At the r2SCAN+rVV10 level, amorphous Ti–Zr–O (21.7 at.% Ti, 11.7 at.% Zr and 66.7 at.% O) (remark: a learned potential made the glass; this method failed its lab check; its conductivities tend to be low) shows a Allen-Feldman thermal conductivity (600 K) of 1.35 W/(m K).
At the DFT-r2SCAN level, amorphous Ta59Nb22Zr10Ga9 oxide (remark: a learned potential made the glass) shows a static dielectric constant of 17.730.
At the DFT-r2SCAN level, amorphous Zr65Ni35 (remark: a learned potential made the glass; this method failed its lab check) shows a total thermal conductivity (100 K) of 2.00 W/(m K), a total thermal conductivity (150 K) of 2.81 W/(m K), a total thermal conductivity (200 K) of 3.59 W/(m K), a total thermal conductivity (250 K) of 4.35 W/(m K), a total thermal conductivity (400 K) of 6.64 W/(m K) and a total thermal conductivity (500 K) of 8.18 W/(m K).
According to r2SCAN+rVV10, amorphous Ta–Al–Zr–O (20.4 at.% Ta, 8.5 at.% Al, 2.5 at.% Zr and 68.7 at.% O) (remark: a learned potential made the glass) has an electronic dielectric constant of 3.79 and a static dielectric constant of 14.4.